First-principles data

GGA-PBEsol predicts that HfSiC<sub>2</sub> [No. 186] has a volume of 13.0 Å³ per atom.